DFT results

[r²SCAN] Ag4CoSc5 [P4/mmm, tetragonal], (110) surface, 4.6 Å thick film: workfunction = 3.48 eV
[WC] Mo3Ti4 [R-3m, rhombohedral], (0001) surface, 12.8 Å thick film: workfunction = 3.62 eV